[r2SCAN meta-GGA] manganese palladium phosphide MnPdP (Pmmn, No. 59), parallel spin alignment: largest atomic spin magnetic moment = 2.110 μB
[DFT (PBEsol)] molybdenum titanium gallium carbide MoTiGaC (P-3m1, No. 164) (remark: without LO-TO splitting): highest optical phonon frequency at Γ = 661 cm^-1